Simulation summary

B20 GaPd by HSE06 → mean density of states in a window of roughly ±0.2 eV centred on E_F 0.226 states/eV per atom
PtFeO2 (space group R-3m) by PBEsol → mean density of states in a window of roughly ±0.2 eV centred on E_F 0.884 states/eV per atom, ⟨v_F⟩ 2.224 10⁵ m/s, degree of spin polarisation around E_F -84.67 %, highest spin magnetic moment among all atomic sites 0.905 μB